First-principles data

At the r²SCAN+rVV10 level, SbPO2F6 (P-1) shows a depth of the self-trapped hole's level of 3.01 eV and a hole self-trapping energy of 1.184 eV.
At the r²SCAN+rVV10 level, NH4(HF)3F (R3c) shows a depth of the self-trapped hole's level of 6.20 eV and a hole self-trapping energy of 2.721 eV.
According to DFT (r2SCAN), Y2Ba2O5 (C2/m) has a depth of the self-trapped hole's level of 1.47 eV and a hole self-trapping energy of 0.54 eV.
At the r²SCAN+rVV10 level, P4O7 (P21/c) shows a depth of the self-trapped hole's level of 1.78 eV and a hole self-trapping energy of 0.602 eV.
According to r²SCAN+rVV10, Te2SO7 (Pmn21) has a depth of the self-trapped hole's level of 2.04 eV and a hole self-trapping energy of 0.509 eV.
According to DFT (r2SCAN), Mo2Ba3O9 (R-3c) has a depth of the self-trapped hole's level of 2.12 eV, a hole self-trapping energy of 0.80 eV and a depth of the level of a hole self-trapped on O of 2.12 eV.
At the DFT (r2SCAN) level, Nd3SbO7 (Cmcm) shows a depth of the self-trapped hole's level of 1.41 eV and a hole self-trapping energy of 0.452 eV.
According to DFT (r2SCAN), pyrochlore Zr2Nd2O7 has a depth of the self-trapped hole's level of 1.74 eV and a hole self-trapping energy of 0.559 eV.
According to DFT (r2SCAN), W3La2O12 (C2/c) has a depth of the self-trapped hole's level of 2.75 eV and a hole self-trapping energy of 0.98 eV.
According to r²SCAN+rVV10, Ba3TlI7 (Cmcm) has a depth of the self-trapped hole's level of 1.26 eV and a hole self-trapping energy of 0.548 eV.
According to DFT (r2SCAN), Sm2Hf2O7 (Fd-3m) has a depth of the self-trapped hole's level of 1.76 eV and a hole self-trapping energy of 0.576 eV.
At the DFT (r2SCAN) level, Ba3Zr2O7 (I4/mmm) shows a depth of the self-trapped hole's level of 1.59 eV and a hole self-trapping energy of 0.53 eV.
According to DFT (r2SCAN), WSiO5 (C2/c) has a depth of the self-trapped hole's level of 1.93 eV and a hole self-trapping energy of 0.85 eV.
At the DFT (r2SCAN) level, LaP3O9 (C2221) shows a depth of the self-trapped hole's level of 2.71 eV and a hole self-trapping energy of 1.079 eV.
At the DFT (r2SCAN) level, AlYGeO5 (Pbam) shows a depth of the self-trapped hole's level of 2.37 eV and a hole self-trapping energy of 1.03 eV.
According to DFT (r2SCAN), Ba3SiO5 (I4/mcm) has a depth of the self-trapped hole's level of 1.25 eV and a hole self-trapping energy of 0.50 eV.